compound & symmetry & case & method & minimum plasma energy over polarizations [eV] & middle principal plasma frequency normalised by the highest & optical reflectivity at a wavelength of 300 nm [%] & localized surface plasmon resonance quality factor −ε1/ε2 at 300 nm & L* & a* (redness/greenness) \\
\hline
BaTl2Bi & Fm-3m & wavelength: 300, thickness: 10 & DFT (PBEsol) & 5.23 & 1 & 61 & 0.92 & 83 & -3 \\